DFT results

formula & space group & theory & remark & result \\
\hline
Ca$_5$PN$_5$ & Pbcm, #57 & r²SCAN, harmonic & - & frequency of the lowest-lying optic mode at the Brillouin-zone centre (r²SCAN, imaginary taken as negative) 48 cm-1; r2SCAN wavenumber of the highest optical mode at Γ excluding the non-analytical term 880 cm-1; r2SCAN frequency of the softest cell-doubling mode (imaginary shown as negative) -36 cm-1; r2SCAN most negative phonon frequency (0 if no imaginary modes) -36 cm-1; phonon cutoff frequency from r2SCAN 886 cm-1 \\
HgAs$_2$ & P6$_3$/mmc, #194 & optB86b-vdW & - & volumetric mass density 7.38 g cm⁻³; DOS at E$_F$ 0.11 per eV per atom \\
Li3YIn4 & Fmm2 & r2SCAN & - & bulk elastic modulus 42 GPa \\
As2OS2 & P4/nmm & HSE06+D3 & - & net magnetic moment μ 0.00 Bohr magnetons per atom \\
AlGeSe & R-3m, #166 & r²SCAN+rVV10 & - & ΔE$_f$ -0.58 eV per atom \\
CaErTe$_2$ & R-3m, #166 & r2SCAN & - & resistivity ρ at 300 K 31.8 uOhm cm \\
sodium hexahydroxogermanate(IV) & P-3, #147 & r2SCAN & without LO-TO splitting & top zone-centre optical mode 3694 cm-1 \\
Ca$_2$Co$_3$O$_8$ & P-1, #2 & r²SCAN+U & - & bulk elastic modulus 148 GPa \\